| Crystal | Case | Theory | Remark | Result |
|---|---|---|---|---|
| bare Ir(111) | reaction HfCp(NMe2)3 → Hf(NMe2)3* + C5H5* (HfCp(NMe2)3 = (cyclopentadienyl)tris(dimethylamido)hafnium), 1.02 nm² cell | r²SCAN+rVV10 | not checked against measurements | energy of the adsorbed products relative to the separated reactants -3.82 eV |
| amorphous SiO2 dried to 1.4 free OH per nm², with strained Si atoms exposed | reaction [C6H5N]H* + Ru(EtCp)2 → [C6H5N]Ru(EtCp)* + EtCpH (Ru(EtCp)2 = bis(ethylcyclopentadienyl)ruthenium) at a full inhibitor layer of aniline (bound by aniline → C6H6N* + H*; 1.4 per nm²), less one molecule per cell,, 1.45 nm² surface unit cell | HSE06-D3(BJ)//r²SCAN+rVV10 | not checked against measurements; one patch of a glass that a learned potential made; the slab has a lower form | TS energy relative to separated reactants 1.95 eV; energy of the adsorbed products relative to the separated reactants 0.94 eV; ΔEr for non-interacting reactants going to non-interacting products 2.11 eV |